Calculated properties

crystal  space group  case  method  energy relative to the R3 order with 100% unlike pairs [meV/atom]
Al2PbZrO6  R3  R3 order with 23% unlike pairs  DFT (PBEsol)  66.07